Computed values

Formula & Space group & Case & Theory & Result & observed \\
\hline
3C-GaP(110) surface & - & 5.8-Å-thick slab & PBEsol & surface energy σ 0.94 J/m² & surface energy 0.94 J/m² ((110) face, fracture energy, fracture experiments) \\
CdHgZn3S5 & R3m & - & Stillinger-Weber (force field) & lowest optical-branch frequency at the BZ center (negative for an imaginary mode) 43.98 cm⁻¹ & - \\